Simulation summary

compound  system  theory  remark  fragmentation energy at 0 K [eV]
the gas-phase dissociation AlF3(OMe2)⁺ (in loosely held pieces) → AlF3⁺ + Me2O  -  ωB97M-V//ωB97X-D3(BJ)  not checked against measurements; unsure, as CCSD(T) disagrees  4.73
gas-phase dissociation AlMe2(NCO)⁻ → AlMe2 + NCO⁻  -  ωB97M-V//ωB97X-D3(BJ)  not checked against measurements  2.31
gas-phase dissociation GeMe(CF3)⁺ → GeMe⁺ + CF3  -  ωB97M-V//ωB97X-D3(BJ)  not checked against measurements  0.89
removal of one neutral chlorine atom from gaseous RuOCl$_4$⁻ to leave RuOCl$_3$⁻  -  ωB97M-V//ωB97X-D3(BJ)  not checked against measurements; unsure, as CCSD(T) disagrees  2.02
the gas-phase dissociation Sn(NHMe)(NEtMe)⁺ → Sn(NEtMe)⁺ + NHMe  -  ωB97M-V//ωB97X-D3(BJ)  not checked against measurements  1.85
gas-phase dissociation LaCl3(OMe2)⁺ → LaCl3 + Me2O⁺  -  ωB97M-V//ωB97X-D3(BJ)  not checked against measurements  1.36
the gas-phase dissociation MoOCl(NEtMe)⁻ → MoO(NEtMe) + Cl⁻  -  ωB97M-V//ωB97X-D3(BJ)  not checked against measurements  2.29
anion bond dissociation (AsO⁻ → O + As⁻, gas phase)  -  ωB97M-V//ωB97X-D3(BJ)  not checked against measurements  5.34
gas-phase dissociation BCl3(py)⁻ → BCl3⁻ + pyridine  py: pyridine  ωB97M-V//ωB97X-D3(BJ)  not checked against measurements  2.08
removal of one neutral chlorine atom from gaseous SiHClBrI⁻ to leave SiHBrI⁻  -  ωB97M-V//ωB97X-D3(BJ)  not checked against measurements  2.91
reaction LaOF⁺(g) → LaF⁺(g) + O(g)  -  ωB97M-V//ωB97X-D3(BJ)  not checked against measurements  4.33
gas-phase dissociation Al(CH2SiMe3)Cl2⁻ → Al(CH2SiMe3)Cl + Cl⁻  -  ωB97M-V//ωB97X-D3(BJ)  not checked against measurements  2.39
gas-phase dissociation CF3CH2I⁻ → CH2ICF2⁻ (as loosely held pieces) + F  parent molecule: 1,1,1-trifluoro-2-iodoethane  ωB97M-V//ωB97X-D3(BJ)  not checked against measurements  2.77
the gas-phase dissociation WO2(NH2)2⁻ → WO2(NH2) + NH2⁻  -  ωB97M-V//ωB97X-D3(BJ)  not checked against measurements  4.35
loss of CO⁺ from gaseous MnH(CO)$_4$⁺ to leave neutral MnH(CO)$_3$  -  ωB97M-V//ωB97X-D3(BJ)  not checked against measurements; the double hybrid and the other functionals disagree; far from the other functionals; a ground state's spin is unsure  7.88
the gas-phase dissociation InMe2(NMe2)⁺ → InMe2⁺ + NMe2  -  ωB97M-V//ωB97X-D3(BJ)  not checked against measurements  1.56
gas-phase dissociation AlF3(PMe3)⁻ (in loosely held pieces) → AlF3⁻ + PMe3  -  ωB97M-V//ωB97X-D3(BJ)  not checked against measurements; the ion is at best metastable; a dipole-bound anion wouldn't show in this basis  0.29
reaction MnOF$_2$⁺(g) → MnOF(g) + F⁺(g)  -  ωB97M-V//ωB97X-D3(BJ)  not checked against measurements; the double hybrid and the other functionals disagree; spin-contaminated  9.89
the gas-phase dissociation Al(CF3)3⁺ (in loosely held pieces) → Al(CF3)2 + CF3⁺  -  ωB97M-V//ωB97X-D3(BJ)  not checked against measurements  4.23
gas-phase dissociation GeH2MeCl⁻ → GeH2Me⁻ + Cl  -  ωB97M-V//ωB97X-D3(BJ)  not checked against measurements; the ion is at best metastable; a dipole-bound anion wouldn't show in this basis  2.82
the gas-phase dissociation NbO(OMe)⁻ → Nb(OMe)⁻ + O  -  ωB97M-V//ωB97X-D3(BJ)  not checked against measurements; a ground state's spin is unsure  7.76
gas-phase dissociation Ru(EtCp)(dmpd)⁺ → Ru(dmpd) + EtCp⁺  dmpd: 2,4-dimethylpentadienyl  ωB97M-V//ωB97X-D3(BJ)  not checked against measurements; a ground state's spin is unsure  6.78
gas-phase dissociation Ti(NH2)2(NMe2)⁻ → Ti(NH2)2 + NMe2⁻  -  ωB97M-V//ωB97X-D3(BJ)  not checked against measurements; a ground state's spin is unsure; spin-contaminated; the ion is at best metastable  3.00
gas-phase dissociation Mg(OH)(OtBu)⁺ → Mg(OtBu) + OH⁺  -  ωB97M-V//ωB97X-D3(BJ)  not checked against measurements  8.87